Calculated properties

α-Al2O3 (R-3c), Os_Al, -2 charge state, S = 1/2, symmetry close to C1 by HSE06 hybrid DFT (remark: this charge is never the stable one) → sum of Al atomic spin populations 0.03 electrons, sum of O atomic spin populations 0.27 electrons, sum of Os atomic spin populations 0.70 electrons
AlN, (Ga_Al–Zn_Al) defect complex, charge q = +1, electron spin 1, symmetry ≈ Cs by PBEsol on HSE06 geometries → sum of Al atomic spin populations 0.05 electrons, sum of Ga atomic spin populations 0.00 electrons, sum of N atomic spin populations 1.84 electrons, sum of Zn atomic spin populations 0.11 electrons
argutite (GeO2), (Al_Ge–N_O) defect complex, +1 charge state, S = 1/2, symmetry close to C1 by HSE06 hybrid DFT (remark: this charge is never the stable one) → sum of Al atomic spin populations 0.00 electrons, sum of Ge atomic spin populations 0.01 electrons, sum of N atomic spin populations 0.79 electrons, sum of O atomic spin populations 0.20 electrons
HfZrO4 (Pc), (Al_Zr–H_i) defect complex, ferroelectric orthorhombic phase with alternating (001) planes of Hf and Zr, q = -1, S = 1/2, near-C1 symmetry by r2SCAN on HSE06 geometries (remark: this charge is never the stable one) → sum of Al atomic spin populations 0.00 electrons, sum of H atomic spin populations 0.01 electrons, sum of Hf atomic spin populations 0.17 electrons, sum of O atomic spin populations 0.31 electrons, sum of Zr atomic spin populations 0.52 electrons